First-principles data

At the r2SCAN+rVV10 level, cubic AgS2 in Pa-3 shows a calculated band gap of 0.00 eV.

At the HSE06 with spin-orbit coupling level, orthorhombic CaPb3Te4 in Cmmm shows a calculated band gap of 0.29 eV.